{"compound": "SiO2 (amorphous, 4.1 surface OH per nm²)", "system": "C atom (in C3H10N, which has no bond to the surface; bonded to 2 H, N and C) of reacted HNEtMe (turned into C3H10N (with H from the slab, with no bond to the surface)), coverage 0.69 per nm²", "method": "r²SCAN+rVV10", "remark": "one small patch, and a learned potential made the glass; the surface is metastable, as it has a lower form; other products may be lower", "bond length d(C-H) [angstrom]": 1.09, "bond length d(C-N) [angstrom]": 1.49, "d(C–C) [angstrom]": 1.52, "perpendicular height above the outermost heavy atom of the adsorbate-free substrate [angstrom]": -0.3}
{"compound": "clean Si(100)-p(2×2) with buckled dimers", "system": "C atom (bonded to 3 H and C; one of 2 alike) of intact adsorbed acetone, coverage 0.85 per nm²", "method": "r²SCAN+rVV10", "bond length d(C-H) [angstrom]": 1.09, "d(C–C) [angstrom]": 1.51, "perpendicular height above the outermost heavy atom of the adsorbate-free substrate [angstrom]": 2.3}
{"compound": "Mo(110), with half a layer of O in threefold hollows (2×1)", "system": "C atom (bonded to H and 2 O) of intact adsorbed HCOOH, coverage 0.89 per nm²", "method": "r²SCAN+rVV10", "remark": "at best metastable, as a reacted form is lower", "bond length d(C-H) [angstrom]": 1.09, "shortest C–O bond [angstrom]": 1.25, "max. C-O bond distance [angstrom]": 1.27, "perpendicular height above the outermost heavy atom of the adsorbate-free substrate [angstrom]": 1.9}
{"compound": "clean m-HfO2(-111)", "system": "C atom (bonded to H, O and 2 C) of intact adsorbed iPrOH, coverage 0.76 per nm²", "method": "r²SCAN+rVV10", "bond length d(C-H) [angstrom]": 1.10, "bond length d(C-O) [angstrom]": 1.45, "d(C–C) [angstrom]": 1.51, "perpendicular height above the outermost heavy atom of the adsorbate-free substrate [angstrom]": 1.9}
{"compound": "bare W(110)", "system": "C atom (in C5H5; bonded to H and 2 C, and to W of the surface; C-C 1.47 to 1.49 Å, C-surface W 2.14 Å; one of 2 alike) of the adsorbed product of the step RuCp2 → Ru(C5H5)* + C5H5*, coverage 0.88 per nm²", "method": "r²SCAN+rVV10", "remark": "the product may have lower forms", "bond length d(C-H) [angstrom]": 1.08, "perpendicular height above the outermost heavy atom of the adsorbate-free substrate [angstrom]": 2.2}
{"compound": "Al2O3 (amorphous, 7.2 surface OH per nm²)", "system": "C atom (in CHF2; bonded to H and 2 F, and to O of the surface) of reacted CF2 (turned into CH2F2O (with H2O from the slab, with no bond to the surface)), coverage 0.90 per nm²", "method": "r²SCAN+rVV10", "remark": "one small patch, and a learned potential made the glass; the surface is metastable, as it has a lower form; other products may be lower", "bond length d(C-H) [angstrom]": 1.09, "shortest C–F bond [angstrom]": 1.35, "max. C-F bond distance [angstrom]": 1.37, "distance from adsorbate C to the bonded surface O atom [angstrom]": 1.37, "perpendicular height above the outermost heavy atom of the adsorbate-free substrate [angstrom]": 0.5}
{"compound": "(111) surface of TiN with a full oxygen overlayer where the next nitrogen layer would lie and hydrogen on every third oxygen atom", "system": "C atom (in C3H9Si; bonded to 3 H and Si; one of 3 alike) of the adsorbed product of the step O-H* + SiMe3(NMe2) → O-SiMe3* + HNMe2, coverage 1.08 per nm²", "method": "r²SCAN+rVV10", "remark": "an idealized termination; the product may have lower forms", "bond length d(C-H) [angstrom]": 1.09, "bond length d(C-Si) [angstrom]": 1.86, "perpendicular height above the outermost heavy atom of the adsorbate-free substrate [angstrom]": 2.5}
{"compound": "non-crystalline Si3N4 functionalized with NH2 at 4.3 groups/nm² and NH at 4.3 groups/nm²", "system": "C atom (in a molecule with no bond to the surface; bonded to H and 2 O) of intact adsorbed HCOOH, coverage 0.86 per nm²", "method": "r²SCAN+rVV10", "remark": "one small patch, and a learned potential made the glass; the surface is metastable, as it has a lower form", "bond length d(C-H) [angstrom]": 1.11, "shortest C–O bond [angstrom]": 1.22, "max. C-O bond distance [angstrom]": 1.30, "perpendicular height above the outermost heavy atom of the adsorbate-free substrate [angstrom]": 0.1}
{"compound": "hydroxylated wurtzite ZnO(0001), with 5.6 bridging OH per nm²", "system": "C atom (in C2H5S; bonded to 2 H, C and S) of reacted EtSH (split into C2H5S (on Zn) and H (on O)), coverage 0.92 per nm²", "method": "r²SCAN+rVV10", "remark": "the slab has an unscreened polarization field; other products may be lower", "bond length d(C-H) [angstrom]": 1.09, "d(C–C) [angstrom]": 1.52, "bond length d(C-S) [angstrom]": 1.83, "perpendicular height above the outermost heavy atom of the adsorbate-free substrate [angstrom]": 2.2}
{"compound": "bare CoSi2(111) slab whose topmost trilayer is Si–Co–Si", "system": "C atom (in C3H5O; bonded to 3 H and C) of reacted EtCOOH (split into C3H5O (on Co and Si) and OH (on Si)), coverage 0.91 per nm²", "method": "r²SCAN+rVV10", "remark": "other products may be lower", "bond length d(C-H) [angstrom]": 1.09, "d(C–C) [angstrom]": 1.53, "perpendicular height above the outermost heavy atom of the adsorbate-free substrate [angstrom]": 3.4}
{"compound": "Ir(111), with a quarter layer of O in fcc hollows (2×2)", "system": "C atom (bonded to H, 2 C and Ru; one of 7 alike) of intact adsorbed Ru(EtCp)2, coverage 0.98 per nm²", "method": "r²SCAN+rVV10", "remark": "partly dissociated, with a bond stretched by over 18%", "bond length d(C-H) [angstrom]": 1.08, "minimum C–C bond length [angstrom]": 1.42, "longest C–C bond [angstrom]": 1.43, "bond length d(C-Ru) [angstrom]": 2.20, "perpendicular height above the outermost heavy atom of the adsorbate-free substrate [angstrom]": 3.4}
{"compound": "bare C54-TiSi2(001)", "system": "C atom (in C4H10Ga; bonded to 3 H and C; one of 2 alike) of reacted GaEt3 (split into C4H10Ga (on Si and Ti) and C2H5 (on Si and Ti)), coverage 0.64 per nm²", "method": "r²SCAN+rVV10", "remark": "the thin slab distorts; the surface is metastable, as it has a lower form; other products may be lower", "bond length d(C-H) [angstrom]": 1.09, "d(C–C) [angstrom]": 1.53, "perpendicular height above the outermost heavy atom of the adsorbate-free substrate [angstrom]": 3.6}
{"compound": "clean Ru(0001)", "system": "C atom (bonded to H and 2 C, and to Ru of the surface; C-C 1.44 Å, C-surface Ru 2.17 Å; one of 2 alike) of intact adsorbed PhSH, coverage 0.99 per nm²", "method": "r²SCAN+rVV10", "remark": "at best metastable, as a reacted form is lower", "bond length d(C-H) [angstrom]": 1.08, "perpendicular height above the outermost heavy atom of the adsorbate-free substrate [angstrom]": 2.2}
{"compound": "bare Co(0001)", "system": "C atom (in C6H5S; bonded to H and 2 C, and to Co of the surface; C-C 1.43 to 1.44 Å, C-surface Co 2.04 Å; one of 2 alike) of reacted PhSH (split into C6H5S (on Co) and H (on Co)), coverage 1.19 per nm²", "method": "r²SCAN+rVV10", "remark": "other products may be lower", "bond length d(C-H) [angstrom]": 1.08, "perpendicular height above the outermost heavy atom of the adsorbate-free substrate [angstrom]": 2.2}
{"compound": "ZrO2(-111) (monoclinic, hydroxylated, bridging OH at 4.5 nm⁻²)", "system": "C atom (in C4H10O3P; bonded to 2 H and 2 C; one of 2 alike) of reacted BuPO3H2 (split into C4H10O3P (on Zr) and H (on O)), coverage 0.75 per nm²", "method": "r²SCAN+rVV10", "remark": "other products may be lower", "bond length d(C-H) [angstrom]": 1.10, "d(C–C) [angstrom]": 1.52, "perpendicular height above the outermost heavy atom of the adsorbate-free substrate [angstrom]": 3.6}
{"compound": "bare RuAl(110)", "system": "C atom (bonded to H, 2 C and Co; one of 6 alike) of intact adsorbed CoCp2, coverage 1.00 per nm²", "method": "r²SCAN+rVV10", "remark": "partly dissociated, with a bond stretched by over 18%; at best metastable, as a reacted form is lower", "bond length d(C-H) [angstrom]": 1.08, "d(C–C) [angstrom]": 1.42, "bond length d(C-Co) [angstrom]": 1.97, "perpendicular height above the outermost heavy atom of the adsorbate-free substrate [angstrom]": 3.7}
{"compound": "InGaZnO4 (amorphous, 6.9 surface OH per nm²)", "system": "C atom (bonded to H and 2 O) of intact adsorbed HCOOH, coverage 0.86 per nm²", "method": "r²SCAN+rVV10", "remark": "one small patch, and a learned potential made the glass; the surface is metastable, as it has a lower form", "bond length d(C-H) [angstrom]": 1.10, "shortest C–O bond [angstrom]": 1.24, "max. C-O bond distance [angstrom]": 1.28, "perpendicular height above the outermost heavy atom of the adsorbate-free substrate [angstrom]": 0.1}